Computed values

Q: What does WC give for D019 Al3La (remark: doubtful)?
A: The DOS near EF (about ±0.2 eV) is 0.317 states/eV per atom.

Task: estimate the r2SCAN+D3(BJ) result for HfZr4S3Se7 [P3m1] (+3% uniaxial strain along [11-20]).
Answer: lattice constant a 3.757 Å, length of lattice vector c 30.22 Å, theoretical density 5.267 g cm⁻³, nearest-neighbor distance averaged over all atoms 2.627 Å, shortest bond length from Hf to its first coordination sphere 2.658 Å and longest Hf–neighbour distance in the first coordination sphere 2.685 Å

Task: estimate the LDA result for NiSi2 [#225].
Answer: DOS near EF (about ±0.2 eV) 0.289 states/eV per atom and average Fermi velocity 6.633 10⁵ m/s

Q: What does r2SCAN+D3(BJ) give for Br3F [#36]?
A: The conduction-band effective mass is 0.68 m0.

Q: What does r2SCAN give for CaCoGeSi2 [#107]?
A: The frequency of the lowest Γ-point optical mode (negative values denote imaginary frequencies) is 113.1 cm⁻¹.

Q: What does HSE06 give for Ni2Si2Y [#139] (-2% equibiaxial strain in (110)) (remark: without LO-TO splitting)?
A: The highest optical phonon frequency at Γ is 417 cm⁻¹.

Task: estimate the PBEsol result for Bi2O2S [Pnnm].
Answer: mean atomic volume 17.4 A^3/atom

Q: What does PBEsol give for GeMgP2 [#115] (uniaxially strained by -1.5% along [100]) (remark: doubtful: the gap is so narrow that the bands may be crossed or inverted)?
A: The theoretical band gap Eg is 0.06 eV.
Experiment gives unstrained GeMgP2 (sphalerite, F-43m) a band gap of 2.0 eV.

Q: What does r2SCAN+rVV10 give for Br5Cs2ITi [#107] (+0.5% equibiaxial strain in (110))?
A: The theoretical direct gap Eg,dir is 1.372 eV.

Q: What does PBEsol give for 3R-CuInO2?
A: The compression modulus is 134 GPa.

Task: estimate the PET-MAD-S 1.6 (machine-learned potential) result for CaAgSi3 [I4mm].
Answer: compression modulus 79 GPa

Task: estimate the HSE06 result for CoMo4Ru3W2 [#38].
Answer: net magnetic moment μ 0.28 μ_B/atom

Task: estimate the PBEsol result for LaMoN3 [#26] (remark: doubtful).
Answer: mean electronic dielectric constant ε∞ 14.96 and directionally averaged long-wavelength refractive index 3.868

Q: What does PBEsol give for KNaNb2O6 [#160] (remark: doubtful: the cell and its end members may not have kept one structure)?
A: The excess enthalpy over a mechanical mixture of R3m KNbO3 and R3m NaNbO3 is 2.249 meV per atom.

Q: What does r2SCAN give for BaCd2LaSn2 [#164] (remark: doubtful: it relaxed to a cell whose proportions differ from the given one's by over 8%)?
A: The DOS near EF (about ±0.2 eV) is 0.435 states/eV per atom, the polarization-averaged intraband plasma energy is 2.280 eV, the in-plane Drude plasma frequency is 2.729 eV, the unscreened plasma frequency along c is 0.838 eV, the ρ0λ averaged over transport directions is 36.58 10⁻¹⁶ Ω m² and the resistivity–mean free path product in the basal plane is 26.25 10⁻¹⁶ Ω m².

Q: What does PET-MAD-S 1.6 (machine-learned potential) give for RhTi2 [#139] (+1% (100) biaxial strain, out-of-plane dimension fixed)?
A: The strain energy Es is 3.128 meV per atom and the mean in-plane stress σ∥ (positive = tensile) is 3.167 GPa.

Task: estimate the rSCAN result for ordered Si0.5Sn0.5 [#187] (-0.8% equibiaxial strain in (0001)).
Answer: theoretical direct gap Eg,dir 0.506 eV

Task: estimate the HSE06 result for Ca2In [#139].
Answer: theoretical band gap Eg 0.00 eV

Q: What does r2SCAN give for TeZn [#181] (+1.2% equibiaxial strain in (11-20))?
A: The strain energy Es is 2.427 meV per atom and the mean in-plane stress σ∥ (positive = tensile) is 1.239 GPa.

Task: estimate the r2SCAN result for AlZn3Zr2 [#25].
Answer: ΔHf -0.44 eV/atom

Q: What does r2SCAN give for In2Ga2N3As [P3m1]?
A: The lattice constant a is 3.564 Å, the length of lattice vector c is 11.69 Å, the theoretical density is 6.277 g cm⁻³ and the nearest-neighbor distance averaged over all atoms is 2.066 Å.

Task: estimate the r2SCAN-L result for AsCd2I [#122].
Answer: ΔHf -0.43 eV/atom

Q: What does r2SCAN give for Al2SSi [#122] (under uniaxial strain of +2% in the [100] direction, other dimensions fixed)?
A: The strain energy Es is 2.711 meV per atom and the axial stress under uniaxial loading (tensile positive) is 2.048 GPa.

Task: estimate the r2SCAN result for Tl2CdGeS4 [I-42m].
Answer: frequency of the lowest Γ-point optical mode (negative values denote imaginary frequencies) 15.78 cm⁻¹